When hexagonal AlVC2 [P63mc] is calculated with DFT (PBEsol) (remark: without LO-TO splitting), the highest optical phonon frequency at Γ is 844 cm⁻¹.

We ran DFT (PBEsol) on rhombohedral GaSbP6 [R3m] (remark: without LO-TO splitting) and found that its highest optical phonon frequency at Γ is 387 cm⁻¹.